Computed values

| compound | space group | case | functional | remark | net moment [μB per atom] | observed |
|---|---|---|---|---|---|---|
| orthorhombic Mn2STe | Pmn21 | 1.5 GPa | PBEsol+SOC | - | 2.45 | - |
| CuSnO2 | P63/mmc | - | LDA | - | 0.00 | - |
| cubic potassium barium titanium oxide (KBaTi2O6) | Fm-3m | - | GAM | - | 0.00 | - |
| TmBi2S4Br | P4/mmm | - | GGA-PBEsol | - | 0.22 | - |
| rhombohedral intermetallic NiAg | R-3m | - | HSE | doubtful | 0.42 | - |
| tetragonal intermetallic MnAu2 | I4/mmm | lattice fixed to that of TiAu2 | TM | - | 1.35 | unstrained MnAu2 (I4/mmm): saturation moment per atom 1.16 μB (in a saturating field, field-induced ferromagnetic state, above 20 kOe) |
| orthorhombic intermetallic CoCu5 | Cmmm | - | r²SCAN | - | 0.29 | - |
| monoclinic intermetallic HfMnFe6Al4 | C2/m | - | r²SCAN | doubtful: it relaxed to a cell whose proportions differ from the given one's by over 8% | 1.23 | - |
| orthorhombic intermetallic VNiIrPt | Pmmm | - | r²SCAN | - | 0.33 | - |
| rhombohedral magnesium vanadium iodide (MgVI4) | R-3m | - | r2SCAN+rVV10 | - | 0.50 | - |
| tetragonal intermetallic Fe2Co3Pd | P4mm | - | HSE | doubtful: the cell isn't fully relaxed | 2.10 | - |
| orthorhombic FeCoNiZnN | Pmmm | - | GGA-PBEsol | - | 0.54 | - |